According to DFT-r2SCAN, rhombohedral Rh<sub>9</sub>Y<sub>2</sub>Ca [R-3m] has a reflectivity at 450 nm of 60 %, a reflectivity at 550 nm of 65 %, a reflectivity at 633 nm of 68 % and a reflectivity at 650 nm of 68 %.

At the DFT-r2SCAN level, orthorhombic Ga<sub>2</sub>In<sub>4</sub>Sr [Cmmm] shows a reflectivity at 450 nm of 72 %, a reflectivity at 550 nm of 74 %, a reflectivity at 633 nm of 74 % and a reflectivity at 650 nm of 75 %.

At the DFT-r2SCAN level, hexagonal PtNi<sub>3</sub>LaB [P6/mmm] shows a reflectivity at 450 nm of 55 %, a reflectivity at 550 nm of 57 %, a reflectivity at 633 nm of 57 % and a reflectivity at 650 nm of 55 %.

According to r²SCAN+U, PrNiO3 [Pnma] has a reflectivity at 450 nm of 12 %, a reflectivity at 550 nm of 15 %, a reflectivity at 633 nm of 21 % and a reflectivity at 650 nm of 23 %.

At the DFT-r2SCAN level, Ni3Ga2Al2 [R-3m] shows a reflectivity at 450 nm of 40 %, a reflectivity at 550 nm of 43 %, a reflectivity at 633 nm of 53 % and a reflectivity at 650 nm of 57 %.

According to DFT-r2SCAN, hexagonal Ga<sub>3</sub>Co<sub>2</sub>Sc [P6/mmm] has a reflectivity at 450 nm of 42 %, a reflectivity at 550 nm of 43 %, a reflectivity at 633 nm of 52 % and a reflectivity at 650 nm of 52 %.

At the DFT-r2SCAN level, monoclinic Ga<sub>2</sub>V<sub>2</sub>Ta [C2/m] shows a reflectivity at 450 nm of 52 %, a reflectivity at 550 nm of 52 %, a reflectivity at 633 nm of 55 % and a reflectivity at 650 nm of 55 %.

At the DFT-r2SCAN level, orthorhombic Mo<sub>6</sub>Nb<sub>5</sub>Ta [Immm] shows a reflectivity at 450 nm of 56 %, a reflectivity at 550 nm of 53 %, a reflectivity at 633 nm of 57 % and a reflectivity at 650 nm of 58 %.

According to DFT-r2SCAN, LaYAgZn [P4mm] has a reflectivity at 450 nm of 55 %, a reflectivity at 550 nm of 52 %, a reflectivity at 633 nm of 56 % and a reflectivity at 650 nm of 56 %.

According to DFT-r2SCAN, Ca2Au15Sn2 [R-3m] has a reflectivity at 450 nm of 52 %, a reflectivity at 550 nm of 58 %, a reflectivity at 633 nm of 67 % and a reflectivity at 650 nm of 68 %.

At the DFT-r2SCAN level, rhombohedral Zn<sub>2</sub>Y<sub>2</sub>Te [R-3m] shows a reflectivity at 450 nm of 32 %, a reflectivity at 550 nm of 28 %, a reflectivity at 633 nm of 35 % and a reflectivity at 650 nm of 38 %.

At the DFT-r2SCAN level, Au4BiSb [F-43m] shows a reflectivity at 450 nm of 57 %, a reflectivity at 550 nm of 53 %, a reflectivity at 633 nm of 51 % and a reflectivity at 650 nm of 51 %.

According to DFT-r2SCAN, tetragonal ZnNb [P4/mmm] has a reflectivity at 450 nm of 55 %, a reflectivity at 550 nm of 50 %, a reflectivity at 633 nm of 49 % and a reflectivity at 650 nm of 49 %.

At the DFT-r2SCAN level, tetragonal Pd<sub>4</sub>YSi<sub>2</sub> [P4<sub>2</sub>/mnm] shows a reflectivity at 450 nm of 48 %, a reflectivity at 550 nm of 54 %, a reflectivity at 633 nm of 60 % and a reflectivity at 650 nm of 62 %.

According to DFT-r2SCAN, CaRhGa4 [Cmcm] has a reflectivity at 450 nm of 59 %, a reflectivity at 550 nm of 65 %, a reflectivity at 633 nm of 66 % and a reflectivity at 650 nm of 66 %.

According to DFT-r2SCAN, hexagonal Pd<sub>2</sub>La<sub>2</sub>SiP [P-6m2] has a reflectivity at 450 nm of 38 %, a reflectivity at 550 nm of 33 %, a reflectivity at 633 nm of 45 % and a reflectivity at 650 nm of 45 %.

According to DFT-r2SCAN, monoclinic CuMgSr [C2/m] has a reflectivity at 450 nm of 58 %, a reflectivity at 550 nm of 63 %, a reflectivity at 633 nm of 68 % and a reflectivity at 650 nm of 68 %.

At the DFT-r2SCAN level, orthorhombic PtHfMg [Pnma] shows a reflectivity at 450 nm of 41 %, a reflectivity at 550 nm of 39 %, a reflectivity at 633 nm of 47 % and a reflectivity at 650 nm of 49 %.

At the DFT-r2SCAN level, monoclinic Zn<sub>11</sub>ScGe [C2/m] shows a reflectivity at 450 nm of 70 %, a reflectivity at 550 nm of 69 %, a reflectivity at 633 nm of 69 % and a reflectivity at 650 nm of 68 %.

According to DFT-r2SCAN, tetragonal Pt<sub>4</sub>RhNi<sub>4</sub> [I4/mmm] has a reflectivity at 450 nm of 66 %, a reflectivity at 550 nm of 73 %, a reflectivity at 633 nm of 71 % and a reflectivity at 650 nm of 71 %.

According to DFT-r2SCAN, tetragonal In<sub>3</sub>Pt<sub>12</sub>Mg [P4/mmm] has a reflectivity at 450 nm of 61 %, a reflectivity at 550 nm of 68 %, a reflectivity at 633 nm of 63 % and a reflectivity at 650 nm of 62 %.

According to DFT-r2SCAN, monoclinic SnIn<sub>2</sub>La<sub>2</sub> [C2/m] has a reflectivity at 450 nm of 49 %, a reflectivity at 550 nm of 51 %, a reflectivity at 633 nm of 50 % and a reflectivity at 650 nm of 51 %.

According to DFT-r2SCAN, orthorhombic Ni<sub>3</sub>As [Cmcm] has a reflectivity at 450 nm of 50 %, a reflectivity at 550 nm of 58 %, a reflectivity at 633 nm of 60 % and a reflectivity at 650 nm of 60 %.

At the DFT-r2SCAN level, SmMgIn [P-62m] shows a reflectivity at 450 nm of 51 %, a reflectivity at 550 nm of 62 %, a reflectivity at 633 nm of 58 % and a reflectivity at 650 nm of 58 %.

According to DFT-r2SCAN, rhombohedral TaScP<sub>2</sub> [R3m] has a reflectivity at 450 nm of 40 %, a reflectivity at 550 nm of 46 %, a reflectivity at 633 nm of 50 % and a reflectivity at 650 nm of 51 %.

According to DFT-r2SCAN, monoclinic Ga<sub>2</sub>Mg<sub>3</sub>Y<sub>2</sub> [C2/m] has a reflectivity at 450 nm of 48 %, a reflectivity at 550 nm of 55 %, a reflectivity at 633 nm of 57 % and a reflectivity at 650 nm of 57 %.

According to DFT-r2SCAN, cubic CoFeCrSi [F-43m] has a reflectivity at 450 nm of 58 %, a reflectivity at 550 nm of 50 %, a reflectivity at 633 nm of 50 % and a reflectivity at 650 nm of 49 %.

At the DFT-r2SCAN level, LaAg2Sn [P63/mmc] shows a reflectivity at 450 nm of 49 %, a reflectivity at 550 nm of 50 %, a reflectivity at 633 nm of 49 % and a reflectivity at 650 nm of 49 %.

At the DFT-r2SCAN level, hexagonal Ga<sub>3</sub>PdMg<sub>3</sub>Si<sub>2</sub> [P-62m] shows a reflectivity at 450 nm of 60 %, a reflectivity at 550 nm of 57 %, a reflectivity at 633 nm of 64 % and a reflectivity at 650 nm of 64 %.

At the DFT-r2SCAN level, tetragonal MoW<sub>4</sub>V<sub>4</sub> [I4/mmm] shows a reflectivity at 450 nm of 56 %, a reflectivity at 550 nm of 56 %, a reflectivity at 633 nm of 59 % and a reflectivity at 650 nm of 60 %.

At the DFT-r2SCAN level, tetragonal PdRh<sub>3</sub>La<sub>2</sub>Si<sub>4</sub> [P-4m2] shows a reflectivity at 450 nm of 41 %, a reflectivity at 550 nm of 44 %, a reflectivity at 633 nm of 53 % and a reflectivity at 650 nm of 53 %.

At the DFT-r2SCAN level, tetragonal PdMnHf<sub>4</sub> [P4/mmm] shows a reflectivity at 450 nm of 48 %, a reflectivity at 550 nm of 56 %, a reflectivity at 633 nm of 56 % and a reflectivity at 650 nm of 56 %.